Compound & Case & Functional & Remark & Work function [eV] \\
\hline
lanthanum dicarbide (LaC$_{2}$) & (110) film, ≈14-Å-thick layer & DFT (PBE) & - & 2.40 \\
platinum ditelluride (PtTe$_{2}$) & phosphorus-for-tellurium substitution ($\mathrm{P_{Te}}$) in a sheet, P doping level: 12.5% & DFT (PBE) & doubtful & 4.50 \\